DFT results

When the reaction CH3* → CH2* + H* (decomposition of an adsorbed fragment; the group's H moves to a surface Al atom that is two bonds from its site, and its C atom bonds to a surface As atom that is bonded to its site) at two bonded surface atoms (Al-CH3 and As-H) on otherwise clean AlAs(110) (lateral cell size 1.36 nm²) is calculated with r²SCAN+rVV10 (remark: charges from the smooth valence density), the AIM charge of the reacting As atom in the transition structure is -1.04 e, the AIM charge of the reacting C atom in the transition structure is -0.68 e and the AIM charge of the reacting H atom in the transition structure is -0.58 e.